| Formula | Space group | Theory | Result |
|---|---|---|---|
| Ag2ZnPdF6 | P21/c | r2SCAN | electron effective mass along b 1.9 m_0; effective mass m$_n$* for electrons 4° away from the a axis 18 m_0 |
| ilmenite-type zinc metatitanate | No. 148 | r2SCAN | electron mass m* in the basal (ab) plane 3.0 m_0; m$_e$*[001] 7.0 m_0 |
| Sr$_2$TcO$_4$ | No. 139 | r2SCAN | electron mass m* in the basal (ab) plane 1.4 m_0; m$_e$*[001] 1.4 m_0 |
| CsUVO$_6$ | No. 14 | r2SCAN | electron effective mass along b 3.3 m_0; m$_e$*[001] 5.2 m_0 |
| Rb2KAl3F12 | R-3m | r2SCAN | electron mass m* in the basal (ab) plane 0.53 m_0; m$_e$*[001] 0.57 m_0 |
| Ag3In(IO3)6 | P-1 | r2SCAN | effective electron mass at 7° to the c direction 0.56 m_0; electron effective mass at 20° from [110] 1.9 m_0; electron effective mass at 7° from [1$\bar{1}$0] 2.9 m_0 |
| Cs2AuICl6 | I4/mmm | r2SCAN+rVV10 | electron mass m* in the basal (ab) plane 0.17 m_0; m$_e$*[001] 3.3 m_0 |
| Cs2PaNp3O12 | P-1 | r2SCAN | effective electron mass m*$_e$ (∥ [10$\bar{1}$]) 1.9 m_0 |
| TmYO$_2$(CN$_2$) | No. 156 | r2SCAN | electron mass m* in the basal (ab) plane 0.61 m_0; m$_e$*[001] 1.4 m_0 |
| RbPuO$_3$Cl | No. 11 | r2SCAN | electron effective mass along b 4.2 m_0 |
| Ga$_5$I$_4$Br | No. 79 | r2SCAN+rVV10 | electron mass m* in the basal (ab) plane 0.32 m_0; m$_e$*[001] 0.33 m_0 |
| LaInS3 | P21/m | r2SCAN+rVV10 | electron effective mass at 18° from [101] 0.55 m_0; electron effective mass along b 1.1 m_0; electron effective mass at 17° from [10$\bar{1}$] 6.6 m_0 |